{"formula": "triclinic P2N7H12Cl", "sg": "P-1, no. 2", "xc": "r2SCAN+rVV10", "electron effective mass in a direction tilted 18 degrees from the a axis [mₑ]": 0.48, "electron mass 11° off the [1−11] direction [mₑ]": 0.49, "electron mass 15° off the [011] direction [mₑ]": 0.53}
{"formula": "Ba(AsF6)F", "sg": "P-1", "xc": "DFT (r2SCAN)", "shear modulus G [GPa]": 15.9, "Young's modulus of elasticity [GPa]": 40.6, "Poisson's ratio": 0.28, "crystal density [g cm⁻³]": 4.54, "incompressibility K [GPa]": 29.9, "universal anisotropy": 0.87}
{"formula": "monoclinic Ag3AsSe3", "sg": "C2/c, no. 15", "xc": "DFT (r2SCAN)", "electron band mass [mₑ]": 0.88}
{"formula": "rhombohedral bismuth rhenium oxide (BiRe3O12)", "sg": "R3c, no. 161", "xc": "DFT (r2SCAN)", "formation enthalpy [eV/atom]": -1.64}